First-principles data

germanium, O$_\text{i}$–Si$_\text{Ge}$ center, at the measured lattice, charge 0, Cs symmetry, atom: the defect's O, with 1 Si and 1 Ge as neighbours by r²SCAN -> ω$_E$ (stiffest axis, all other atoms clamped) 915 1/cm, second-highest vibrational wavenumber from the single-atom partial Hessian (all other atoms frozen) 285 1/cm, ν̃_E (softest axis, all other atoms fixed) 129 1/cm
ZnTe in F-43m, Cl on Te's site next to a vacancy of Zn, charge -1, C3v symmetry, atom: the defect's Cl, with 3 Zn as neighbours by r²SCAN -> ω$_E$ (stiffest axis, all other atoms clamped) 137 1/cm, second-highest vibrational wavenumber from the single-atom partial Hessian (all other atoms frozen) 135 1/cm, ν̃_E (softest axis, all other atoms fixed) 117 1/cm
aluminum nitride, Sc$_\text{Al}$–Be$_\text{Al}$ center, charge 0, C1 symmetry, atom: the defect's Be, with 3 N as neighbours by r²SCAN -> ω$_E$ (stiffest axis, all other atoms clamped) 680 1/cm, second-highest vibrational wavenumber from the single-atom partial Hessian (all other atoms frozen) 631 1/cm, ν̃_E (softest axis, all other atoms fixed) 458 1/cm
gallium arsenide, v$_\text{Ga}$–N$_\text{As}$ center, charge -3, C3v symmetry, atom: the defect's N, with 3 Ga as neighbours by r²SCAN -> ω$_E$ (stiffest axis, all other atoms clamped) 596 1/cm, second-highest vibrational wavenumber from the single-atom partial Hessian (all other atoms frozen) 595 1/cm, ν̃_E (softest axis, all other atoms fixed) 253 1/cm
cadmium telluride, H$_\text{i}$–v$_\text{Cd}$ center, charge +1, Cs symmetry, atom: the defect's H, with 1 Te as neighbours by r²SCAN -> ω$_E$ (stiffest axis, all other atoms clamped) 2069 1/cm, second-highest vibrational wavenumber from the single-atom partial Hessian (all other atoms frozen) 378 1/cm, ν̃_E (softest axis, all other atoms fixed) 375 1/cm
sapphire (alumina), N$_\text{O}$–N$_\text{O}$ center, charge +1, C1 symmetry, atom: the other of the defect's two N, with 1 N and 3 Al as neighbours by r²SCAN -> ω$_E$ (stiffest axis, all other atoms clamped) 767 1/cm, second-highest vibrational wavenumber from the single-atom partial Hessian (all other atoms frozen) 636 1/cm, ν̃_E (softest axis, all other atoms fixed) 491 1/cm
gallium nitride, S$_\text{N}$–B$_\text{Ga}$ center, charge +1, Cs symmetry, atom: the defect's B, with 3 N and 1 S as neighbours by r²SCAN -> ω$_E$ (stiffest axis, all other atoms clamped) 703 1/cm, second-highest vibrational wavenumber from the single-atom partial Hessian (all other atoms frozen) 680 1/cm, ν̃_E (softest axis, all other atoms fixed) 577 1/cm
4H-SiC in P63mc, Ga on Si's site next to O on C's site, 4H polytype, charge 0, C1 symmetry, atom: the defect's O, with 2 Si and 1 Ga as neighbours by HSE06 at r2SCAN's lattice -> ω$_E$ (stiffest axis, all other atoms clamped) 583 1/cm
zinc oxide, Li$_\text{i}$, charge +1, C3v symmetry, atom: the defect's Li, with 3 O and 6 Zn as neighbours by PBEsol at r2SCAN's lattice -> ω$_E$ (stiffest axis, all other atoms clamped) 492 1/cm
alpha-tin monoxide, H$_\text{i}$–H$_\text{i}$ center, charge 0, C4v symmetry, atom: one of the defect's two H, with 1 H as neighbours by r²SCAN -> ω$_E$ (stiffest axis, all other atoms clamped) 2863 1/cm, second-highest vibrational wavenumber from the single-atom partial Hessian (all other atoms frozen) 531 1/cm, ν̃_E (softest axis, all other atoms fixed) 519 1/cm
c-boron nitride, v$_\text{B}$–Si$_\text{B}$ center, charge 0, Cs symmetry, atom: the defect's Si, with 4 N as neighbours by HSE06 at r2SCAN's lattice -> ω$_E$ (stiffest axis, all other atoms clamped) 749 1/cm
indium phosphide, P$_\text{In}$–Cd$_\text{In}$ center, charge +1, Cs symmetry, atom: the defect's P, with 4 P as neighbours by r²SCAN (remark: further local modes may be missing) -> ω$_E$ (stiffest axis, all other atoms clamped) 331 1/cm, second-highest vibrational wavenumber from the single-atom partial Hessian (all other atoms frozen) 317 1/cm, ν̃_E (softest axis, all other atoms fixed) 315 1/cm